DFT results

According to HISS, a (11$\bar{2}$0) slab of rhombohedral V$_2$O$_3$ (7.2 Å thick film) (remark: doubtful) has a calculated band gap of 1.99 eV. When bulk V2O3 (phase not stated) is measured, the band gap is 0.6 eV (approximate, insulating phase below about 150 K). According to r2SCAN, a (001) slab of UTcC$_2$ [Pnma] (16.4 Å thick film) has a calculated band gap of 0.00 eV. According to GW (G0W0 from PBEsol), Os$_4$Si$_3$Ge [R3] has a calculated band gap of 0.80 eV. According to HSE12s, HfNb$_{11}$ [Cmmm] has a calculated band gap of 0.00 eV. According to HSE06, a (11$\bar{2}$0) slab of AlTiSiN [P6$_3$mc] (7.1 Å thick film) has a calculated band gap of 0.00 eV. At the PBEsol level, the (001) surface of MnGaGe [I4/mmm] (5.7 Å film) shows a calculated band gap of 0.00 eV. At the HSE06 level, a (010) slab of RuBiAs [P2$_1$/c] (12.9 Å thick film) shows a calculated band gap of 0.00 eV. According to LDA, a sheet of MoReS3Te [Pm] (1 layer) has a calculated band gap of 0.00 eV. At the HSEsol level, a (010) slab of La$_5$NiTe$_2$ [Pbam] (18.8 Å thick film) shows a calculated band gap of 0.00 eV. According to HISS, the (010) surface of CoCu4Al5 [C2/m] (8.0 Å film) has a calculated band gap of 0.00 eV. According to PBEsol, Ba4GeBr4 [P-1] has a calculated band gap of 0.27 eV. According to HSE06, InGa3 [I4/mmm] has a calculated band gap of 0.00 eV. At the PBEsol level, Pt$_3$AgCu$_8$ [C2/m] shows a calculated band gap of 0.00 eV. According to HSE06+D3, an ultrathin sheet of YFBr$_2$ [P6$_3$/mmc] (layer count 1) has a calculated band gap of 5.22 eV. At the HSEsol level, In$_4$Sn$_4$BiSb$_3$ [P$\bar{4}$3m] shows a calculated band gap of 0.00 eV. According to r2SCAN, TaRuCu$_4$ [F$\bar{4}$3m] has a calculated band gap of 0.00 eV. At the r2SCAN level, BaYLiSe$_3$ [P2$_1$/m] shows a calculated band gap of 1.82 eV. According to HSE06, a (010) slab of HfPt$_3$Pd$_4$ [Immm] (6.0 Å thick film) has a calculated band gap of 0.00 eV. According to HISS, a sheet of As2S2Se [P21/c] (1 layer) has a calculated band gap of 3.35 eV. When bulk As2S2Se (amorphous) is measured, the optical gap is 2.1 eV. According to HSE06, HfTaZr [P3m1] has a calculated band gap of 0.00 eV. According to optB88-vdW, the (001) surface of Au3Cu2 [C2/m] (8.9 Å film) has a calculated band gap of 0.00 eV. According to r2SCAN, a (110) slab of Ti$_4$CuZn (approximately 10 Å thick) has a calculated band gap of 0.00 eV. At the HSE06 level, RbTlAu$_2$I$_4$ [I222] shows a calculated band gap of 3.34 eV. According to HSE06, Pb$_6$Te$_3$SeS$_2$ [Pmmm] has a calculated band gap of 0.61 eV.